First-principles data

compound	symmetry	case	theory	result
wurtzite AlN	P63mc	Zn on Al's site next to Zr on Al's site, charge -1, spin 1/2, about Cs symmetry, nucleus: Zr with 5 N at 1.99 to 2.70 Å, part of the defect and with the most spin	DD-PBE0 on HSE06 geometries	Voronoi spin population of the atom 0.625 electrons
cubic diindium trioxide	-	vanadium atom occupying an In lattice site, charge 0, spin 1, on the In site with 6 O at a mean 2.19 Å, about C2 symmetry, nucleus: V with 6 O at 2.02 to 2.15 Å, part of the defect and with the most spin	HSE	Voronoi spin population of the atom 1.893 electrons; atomic s spin population ρs (PAW sphere) 0.012 electrons; integrated p spin density inside the atomic PAW sphere 0.014 electrons; d-orbital spin population in the atom's PAW sphere 1.840 electrons